DFT results

niobium disilicide (#180), C40 structure, uniaxial tension along [2-1-10], all other stress components relaxed by r²SCAN (remark: not checked against measurements) → engineering tensile strain at peak stress 17.5 %
elementary step CH3C(CH)(CH3)NH2* + O* → CH3C(C)(CH3)NH2* + OH* on W(110) by harmonic transition-state theory on r2SCAN+rVV10//rev-vdW-DF2 (remark: the same calculation in rev-vdW-DF2 missed its lab check on barriers) → log10(kf/s⁻¹) at 200 °C, per site at unit coverages -0.7, log10(kf/s⁻¹) at 300 °C, per site at unit coverages 1.7, log10(kf/s⁻¹) at 400 °C, per site at unit coverages 3.4, log10 of the site-normalized backward rate constant in s⁻¹ at unit coverages, 300 °C 6.2
bare TiN (100) substrate, B atom (in BH2; bonded to 2 H, and to N and Ti of the surface) of the adsorbed product of the step BH3 → BH2* + H*, adsorbate coverage of 0.86 per nm² by RPBE ΔSCF on r2SCAN+rVV10 geometries (remark: its lab check passed, but had no case like this; the product may have lower forms) → B 1s core-level binding energy relative to EF (calibrated against one experimental peak) 189.23 eV
vacuum-separated ZrO2 (101) slab containing 6 cation planes and constructed from the tetragonal structure (space group P42/nmc), 1 Nb on Zr sites and 1 N on O sites per 45 Å² cell, second cation layer from the surface, unterminated, Miller indices referred to a 3.6 × 3.6 × 5.2 Å cell by r2SCAN+rVV10 (remark: not checked against measurements) → minimum separation d_min between niobium and nitrogen atoms 1.89 Å, mean change of the bond vectors well away from the dopants 0.03 Å
polar orthorhombic HfO2 (space group 29) with cation-site Al at 12.5% and compensating O vacancies on 3.12% of the O sublattice, (001) film, in-plane biaxial strain 0%, a single quasi-random Hf28Al4O62 configuration, best (lowest) unconstrained path found for reversing P in 32 f.u. by HSE06 on r2SCAN+rVV10 geometries (remark: not checked against measurements; a more distorted form of the stress-free polar phase is lower) → polarisation switching barrier 1.4 meV per formula unit
gas-phase dissociation VCl3(NHtBu) → VCl3 + NHtBu by ωB97M-V//ωB97X-D3(BJ) (remark: not checked against measurements) → BDE at 0 K 2.76 eV
complex of TiH2Br2 with SiH3Br formed when TiHBr3 and SiH4 exchange ligands in the gas phase, 2S+1 = 1 by ωB97X-D3(BJ) → S − S(separated reactants) at 298 K and 1 bar -122.6 J/(mol K), Hirshfeld fragment charge (first reactant) -0.10 e
vacancy diffusion on the O sublattice along the (-101) twin boundary of monoclinic HfO2, Q = 0 by HSE06 (remark: the same calculation in r2SCAN missed its lab check; not relaxed in its magnetic state) → ΔEm ([010]) 2.24 eV, lowest-direction migration energy relative to bulk -0.11 eV, migration barrier in the easiest direction minus the bulk's, plus the segregation energy -0.27 eV